Calculated properties

GLLB-SC run on trigonal Bi4Sb2Se3 (P-3m1, No. 164) finished: calculated minimum direct band gap = 1.081 eV
MACE-MPA-0 (machine-learned potential) run on cubic MoMn2Ga (Fm-3m, No. 225) finished: volume per atom = 13 A^3/atom
PBEsol run on orthorhombic Cs2CdPb (Cmcm, No. 63) finished: lattice parameter a = 11.95 Å, unit-cell parameter b = 8.734 Å, cell length c = 6.960 Å, crystal density = 5.351 g/cm^3, average nearest-neighbor distance = 3.419 Å
vdW-DF2 run on monoclinic Cr2Pd3Pt5 (Pm, No. 6), ferromagnetic order finished: net spin moment = 0.6 Bohr magnetons per atom
HSE06 run on orthorhombic bismuth triselenide, under biaxial strain of +1.5% in the (001) plane, other dimensions fixed finished: calculated band-gap energy = 1.4 eV [lab value: unstrained Bi2Se3 (rhombohedral, R-3m): band gap 0.3 eV (single crystal)]
r2SCAN run on tetragonal Ir5InAl4 (P4/mmm, No. 123) finished: stiffness matrix element C33 = 349.6 GPa, stiffness matrix element C44 = 108.9 GPa, ν (Hill average) = 0.289, polycrystalline longitudinal elastic wave velocity vl = 5.261 km s⁻¹, polycrystalline transverse sound velocity = 2.867 km s⁻¹, Debye temperature from elastic constants = 394.0 K
r2SCAN run on orthorhombic Fe2PtAu3Ir2 (Pmmm, No. 47), -1.6% equibiaxial strain in (010) finished: calculated band-gap energy = 0.0 eV
HSEsol run on tetragonal Ti4CrC2N3 (I4mm, No. 107) (remark: not the ground state) finished: net spin moment = 0.3 Bohr magnetons per atom
PBEsol run on CoPtNi2Si4 (I4mm), on the lattice of CoPtNi2Al4 finished: average nearest-neighbor distance = 2.416 Å, mean first-shell distance ⟨R⟩ for the Si site = 2.670 Å
HSE06+BSE run on CaBi2ZrO6 (R3), at 8 GPa finished: reflectance (589 nm) = 19.47 %, index of refraction n for 589 nm light = 2.580
PET-OMat-S (machine-learned potential) run on orthorhombic Mg2C3 (magnesium sesquicarbide) (Pnnm, No. 58) finished: volume per atom = 13 A^3/atom
rev-vdW-DF2 run on Hf2Sn2S5Se3 (P3m1) finished: conduction-band effective mass = 0.50 mₑ
r2SCAN run on rhombohedral Pb4ZnSeTe4 (R3m, No. 160) finished: crystal density = 6.080 g/cm^3, average nearest-neighbor distance = 2.900 Å, lattice parameter a = 4.380 Å, cell length c = 73.17 Å, mean bond length between the Pb site and its 4 nearest neighbours = 3.149 Å
LMBJ run on monoclinic As2SO2 (C2, No. 5), +3% equibiaxial strain in (001) finished: hole effective mass (harmonic mean over directions) = 1.481 mₑ
MS0 run on rhombohedral Sb4MnSe8 (R-3m, No. 166), +1.6% equibiaxial strain in (0001) finished: net spin moment = 0.3 Bohr magnetons per atom
r2SCAN+SOC run on tetragonal Ta3V3In2 (I4mm, No. 107) finished: electronic DOS in a window of about ±0.2 eV centered on the Fermi energy = 0.671 states/eV per atom
r2SCAN+D3(BJ) run on Sr2CdGeN (P21/m), -2% biaxial strain in the (001) plane finished: volume per atom = 24 A^3/atom
r2SCAN run on tetragonal MgZrZn (P4/nmm, No. 129) finished: electronic DOS in a window of about ±0.2 eV centered on the Fermi energy = 0.520 states/eV per atom, G_VRH = 45.72 GPa, Hill Young's modulus EH = 112.7 GPa, stiffness matrix element C11 = 132.8 GPa, stiffness matrix element C12 = 31.43 GPa, stiffness matrix element C13 = 52.39 GPa
HSE06 run on orthorhombic Mn5B6 (Cmmm, No. 65), spin-paired calculation finished: volume per atom = 8 A^3/atom
PET-OMat-S (machine-learned potential) run on tetragonal Ni6AlTe2 (I4mm, No. 107) finished: G_VRH = 47.28 GPa, Hill Young's modulus EH = 124.9 GPa, stiffness matrix element C11 = 175.7 GPa, stiffness matrix element C12 = 71.13 GPa, stiffness matrix element C13 = 99.38 GPa, stiffness matrix element C33 = 156.3 GPa
PBEsol run on orthorhombic Sc2S3 (scandium sesquisulfide) (Fddd, No. 70), -1.6% [001] uniaxial strain finished: hole effective mass (harmonic mean over directions) = 0.388 mₑ, E(ε) − E(0) = 1.820 meV atom⁻¹, longitudinal stress in uniaxial tension (+) or compression (−) = -1.786 GPa
HSE06+D3(BJ) run on monoclinic C6H9N3S2 (P21, No. 4), P = 0.5 GPa finished: calculated minimum direct band gap = 2.647 eV
PET-OMAD-S (machine-learned potential) run on hexagonal Hf3TaAl2C2 (P-6m2, No. 187) finished: E_form = -0.7 eV per atom
r2SCAN run on hexagonal Al2CsAgO4 (P-6m2, No. 187) finished: volume per atom = 13 A^3/atom
PET-OMat-S (machine-learned potential) run on InGa6Sb7 (R3m) finished: stiffness matrix element C44 = 23.50 GPa, ν (Hill average) = 0.244, HV (empirical estimate) = 3.910 GPa, polycrystalline longitudinal elastic wave velocity vl = 3.796 km s⁻¹, polycrystalline transverse sound velocity = 2.208 km s⁻¹, Debye temperature from elastic constants = 232.3 K
PBEsol run on tetragonal Sc5SiTe4 (I4/m, No. 87) finished: bulk elastic modulus = 70 GPa
GW (G0W0@r2SCAN) run on trigonal Mg2CdZnS4 (P3m1, No. 156), under biaxial strain of +2.4% in the (0001) plane, other dimensions fixed finished: calculated band-gap energy = 3.2 eV
SCAN run on Ta4Pt3 (P6/mmm) (remark: doubtful: it includes the strain energy of another functional's geometry) finished: E_form = -0.6 eV per atom
vdW-DF3-opt1 run on trigonal Nb7W6O30 (P3, No. 143) finished: electronic DOS in a window of about ±0.4 eV centered on the Fermi energy = 0.412 states/eV per atom
PET-OMat-S (machine-learned potential) run on orthorhombic Zr2Fe2Ir4CoNi3Ga4 (Fmm2, No. 42) finished: frequency of the lowest Γ-point optical mode (negative values denote imaginary frequencies) = 53.27 1/cm
vdW-DF-cx run on K2SnF6 (Fm-3m), on the lattice of Tl2SnF6 finished: calculated minimum direct band gap = 5.647 eV
rev-vdW-DF2 run on trigonal H2Ca2O3 (P-3m1, No. 164) finished: stiffness matrix element C33 = 59.62 GPa, stiffness matrix element C44 = 1.82 GPa, ν (Hill average) = 0.339